Calculated properties

BaNb2O4 in Pbcm, gap: HSE06, wavelength: 589, thickness: 500
functional: r2SCAN
computed Kane energy of the transition across the least direct gap: 0.52 eV